Simulation summary

ZrTiN<sub>2</sub> in C2/m, ordered C2/m structure
functional: PET-OMat-S (machine-learned potential)
ΔH<sub>f</sub>: -1.8 eV per atom

Sc<sub>5</sub>AlN<sub>6</sub> in C2/m
functional: GGA-PBE
ΔH<sub>f</sub>: -1.7 eV per atom

Sr<sub>2</sub>HfPbO<sub>6</sub> in Pmm2
functional: GGA-PBE
electron effective mass: 0.27 m0

SnPtSe<sub>4</sub>, sheet
functional: HSE03
electron affinity χ: 4.6 eV